Simulation summary

crystal & symmetry & system & functional & remark & result \\
\hline
conversion of adsorbed Rh(CH$_2$CHCH$_2$)(CO)$_2$ and adsorbed oxygen into adsorbed Rh(CH$_2$CHCH)(CO)$_2$ and adsorbed OH on Rh(111) & - & - & optB88-vdW//rev-vdW-DF2 & this method puts whole depositions too far uphill & reaction energy E$_{rxn}$, non-interacting separate adsorbates 0.23 eV \\
gas-phase reaction Zn(tBu)Cl → ZnHCl + Me2C=CH2 & - & - & transition-state theory on ωB97M(2)//PBE0-D3(BJ) & not checked against measurements & log10 of the first-order rate coefficient at the high-pressure limit, in s⁻¹, at 200 °C -11.2; log10 of the first-order rate coefficient at the high-pressure limit, in s⁻¹, at 300 °C -6.8; log10 of the first-order rate coefficient at the high-pressure limit, in s⁻¹, at 400 °C -3.7 \\
rutile TiO$_2$ supercell (8 formula units) containing 1 oxygen vacancy and 2 Nd substituting for Ti & - & lowest arrangement found, stress-free, space group P1, the ideal rutile cell's axes a ≤ b & LDA & not checked against measurements; the rutile cell is partly reconstructed; undoped rutile TiO2 comes out much too soft; includes local shifts around the defects & average Ti polar off-centering along a 0.044 angstrom; average Ti polar off-centering along b 0.030 angstrom; average polar shift of Ti in the c direction 0.019 angstrom; point-charge polarization with formal ionic charges 5.9 μC cm⁻² \\
bcc Mo(110) / L12 Al3Zr(111) junction & - & listed from the bottom up, matched at 12:3 surface cells, strained by up to 2.9%, close-packed rows parallel & r2SCAN & this method missed its lab check; an idealized interface & Mo/Al$_3$Zr work of adhesion, Mo lower and Al$_3$Zr upper 3.72 J/m2 \\
aqueous conversion of [Ru(H2P2O7)(H2O)5]⁺ (octahedral, doublet, ligand bound by 1 phosphoryl O, protonated at phosphoryl O ×2) to [Ru(H2P2O7)(H2O)4]⁺ (octahedral, doublet, ligand bound by 2 phosphoryl O, protonated at phosphoryl O ×2) & - & balanced by liquid water; ligand, in any protonation state: pyrophosphate & r2SCAN-D4/SMD//B3LYP-D4 with no outer waters & not checked against measurements & standard Gibbs free energy change at 25 °C -11.0 kJ mol⁻¹ \\
wurtzite ZnO & - & C$_{\mathrm{O}}$, charge 0, spin 1, about C1 symmetry, nucleus: Zn with 3 O at 1.96 to 2.00 Å and 1 C at 2.01 Å, 2.01 Å from the atom with the most spin & PBEsol on HSE06 geometries & - & zinc-67 nuclear quadrupole coupling constant (NQCC) 5.68 MHz; net unpaired spin inside the atomic Voronoi polyhedron 0.088 electrons \\
monoclinic HfO$_2$ & - & Os$_{\mathrm{Hf}}$, net spin 2 μB at charge 0 and 1 μB at charge -1 & HSE06 + one-dimensional multiphonon theory & such values missed their lab check badly, and real capture can be far faster & σ$_n$ (direct multiphonon, 300 K, q = 0) 5.7e-20 cm²; σ$_n$ (direct multiphonon, 150 K, q = 0) 2.3e-20 cm²; σ$_n$ (direct multiphonon, 450 K, q = 0) 2.1e-19 cm²; C$_n$ (300 K, direct multiphonon capture, defect charge q = 0 before capture) 5.3e-13 cm³/s; E$_a$ of the electron capture cross section around 300 K, defect initially in charge state 0 0.07 eV \\
hydroxylated m-ZrO$_2$(-111) with 4.5 × 10¹⁴ bridging OH/cm² & - & inhibitor layer of 3-hexyne (bound by hexyne + H* → C6H11*), 1.33 nm² cell & r2SCAN+rVV10 & this method missed its lab check on layers' densities and losses; sensitive to the site; this layer may not form & reaction energy per molecule for raising the grafting density from 0 to 0.8 nm⁻² -1.97 eV; reaction energy per molecule for raising the grafting density from 0.8 to 1.5 nm⁻² -2.05 eV; reaction energy per molecule for raising the grafting density from 1.5 to 2.3 nm⁻² -1.87 eV; reaction energy per molecule for raising the grafting density from 2.3 to 3 nm⁻² -1.89 eV; reaction energy per molecule for raising the grafting density from 3 to 3.8 nm⁻² -1.01 eV \\
gaseous SiF3CH3 & - & - & ωB97X-D3(BJ) & - & μ 2.43 D \\
Al(acac)Cl adsorbed on Al/Rh-terminated RhAl(110) & - & acac: acetylacetonate & rev-vdW-DF2 & - & q$_{ads}$ (Bader) -0.57 e; ΔΦ upon adsorption (1 adsorbate per 1.01 nm²) -0.16 eV; highest-frequency harmonic mode of the adsorbate 3036 cm⁻¹ \\
rutile TiO2 with 2 Al for Ti and 1 O vacancy in 8 formula units & - & lowest arrangement found, stress-free, space group Cm, the ideal rutile cell's axes a ≤ b & LDA & the same calculation in PBEsol on the r2SCAN+rVV10 structure missed its lab check; a lower form of the rutile cell exists & electronic contribution to the permittivity along a 5.63; ε^∞_bb 5.63; cc component of the high-frequency dielectric tensor ε$_∞$ 6.55 \\
amorphous HfO$_2$ layer between Pt(111) electrodes & - & interface 1 & LAK & one small model of the interface; run without spin; the same calculation in HSE06 failed its lab check on electron barriers & p-type SBH, E$_F$ − E$_{VBM}$(oxide) 1.82 eV \\
CHCCHCHCHO(ads) → CHCCHCHCO(ads) + H(ads) on the Mo(110) surface & - & - & harmonic transition-state theory on r2SCAN+rVV10//rev-vdW-DF2 & the same calculation in rev-vdW-DF2 missed its lab check on barriers & log10 of the forward rate constant in s⁻¹ at 200 °C 11.3; log10 of the forward rate constant in s⁻¹ at 300 °C 11.6; log10 of the forward rate constant in s⁻¹ at 400 °C 11.9; log10 of the reverse rate constant in s⁻¹ at 300 °C, per site at unit coverages 4.8; log10 of the probability of reaction per surface impingement from the gas at 300 °C 0.0 \\
wurtzite AlN with Sc on 50% of the cation sites & - & (0001) film at -1% biaxial strain, one quasi-random Al24Sc24N48 cell & r2SCAN+rVV10 & - & volume per cation site 23.93 Å³; lattice parameter ratio c/a 1.469; average internal cell parameter u, in units of c 0.4096; mean biaxial stress (tension positive) -1.4 GPa \\
amorphous phase of In-Ga-Zn-O with 2:2:1 cation stoichiometry & - & 28 In atoms, defect-free, quenched sample 4 & r2SCAN & not checked against measurements; a learned potential made the glass & mean In 1s core-level binding-energy shift in the initial-state approximation for the 14 sites bonded to 5 O, with respect to the mean of all In sites 0.09 eV; mean In 1s core-level binding-energy shift in the initial-state approximation for the 12 sites bonded to 6 O, with respect to the mean of all In sites -0.12 eV \\
Al(CH3CH(CH2)CH3)2(CH3O) adsorbed on Al-terminated Al3Ta(110) & - & - & rev-vdW-DF2 & this method missed its lab check on binding energies; a bond is so stretched that an adsorbate may be little more than its pieces; some starts fell apart, so it may be short-lived & harmonic Gibbs free energy of adsorption at 10 Pa and 200 °C -0.85 eV; harmonic Gibbs free energy of adsorption at 10 Pa and 300 °C -0.54 eV; harmonic Gibbs free energy of adsorption at 10 Pa and 400 °C -0.24 eV \\
amorphous-phase InGaZnO$_4$ & - & O atom (bonded to 3 In and 1 Ga; 3.16 Å from the defect) at interstitial H (charge -1; as a hydroxyl; nearest metals Ga at 2.4 Å, Zn at 2.7 Å, In at 2.7 Å, Ga at 2.9 Å and Ga at 3.0 Å) & r2SCAN & not checked against measurements; a learned potential made the glass; metals trap two of the electrons, and in HSE06 such forms are almost never as stable as charge +1; includes a lasting rearrangement of the glass; without the cell's charged background, about 0.2 eV higher per unit of positive charge; with the core hole its sign may differ & O 1s BE shift (initial state only) vs. mean O BE of the defect-free film 0.10 eV; initial-state O 1s core-level shift (CLS) from the same atom's binding energy in the pristine structure -0.15 eV \\
Mo3Al & Pm-3n & F trapped at a vacancy of Al, F next to 5 Mo & RPBE on rescaled r2SCAN geometries & not checked against measurements & ZPE-uncorrected E$_{bind}$(F_i–vacancy) with attraction taken as positive 2.55 eV; zero-point-corrected vacancy binding energy E$_{bind}$ of interstitial F (ZPE from r2SCAN, positive when binding is favorable) 2.58 eV \\
gas-phase reaction SiH4 → SiH3 + H & - & - & a collision-limit estimate on r2SCAN-D4//PBE0-D3(BJ) & not checked against measurements & upper limit of log10 k∞ (k∞ in s⁻¹) at 200 °C -23.1; upper limit of log10 k∞ (k∞ in s⁻¹) at 300 °C -16.0; upper limit of log10 k∞ (k∞ in s⁻¹) at 400 °C -11.1 \\
single copper atom on the (100) face of tungsten & - & - & r2SCAN+rVV10 & this method missed its lab check on barriers; the slab's magnetism may be an artefact & minimum activation energy for surface diffusion by hopping 0.760 eV; E$_a$ for hopping along the second-fastest diffusion direction 0.814 eV \\
heavily doped Ge (Fd-3m) with B substituting for 1.85% of the host atoms (8.1×10²⁰ cm⁻³) & - & periodic array of neutral dopants, at the undoped r2SCAN lattice, no spin-orbit coupling, conduction band edge taken at L & r2SCAN & not checked against measurements & doping-induced valence band edge shift (aligned at the host cores) 0.054 eV; unfolded spectral weight of the valence band maximum 99 %; B contribution to the valence band maximum 1.4 %; ΔE$_C$ on doping (host-core aligned) 0.023 eV; spectral weight retained by the conduction band edge 99 %; percentage contribution of boron to the conduction band minimum (CBM) 1.6 % \\
gas-phase reaction Ru(C2H5)Cp(CO)2 + Si(OH)(OSiH3)3 → RuCp(OH)(CO)2 + Si(OSiH3)3(CH2CH3) & - & second reactant: a molecular model of a lone silanol; surface modeled: silica & PW6B95-D3(BJ)//ωB97X-D3(BJ) & not checked against measurements & ΔH$_r$(T = 298 K) 127.8 kJ mol⁻¹ \\
the fcc Cu(111) / fcc Rh(111) junction & - & listed from the bottom up, matched at 13:12 surface cells, strained by up to 1.1%, each crystal's close-packed rows turned from the last one's by 16° & r2SCAN & an idealized interface & bottom Cu net Bader charge per unit interface area 1.2 e/nm²; Q$_{Bader}$/A of the upper Rh -1.2 e/nm² \\
CH$_3$N(CH)CCH on the Al/Co-terminated (110) surface of CoAl & - & - & r2SCAN+rVV10//rev-vdW-DF2 & the same calculation in rev-vdW-DF2 missed its lab check; the slab's lower magnetic state isn't used & E$_f$ [CH$_4$(g)/NH$_3$(g)/H$_2$(g) reference] 4.64 eV \\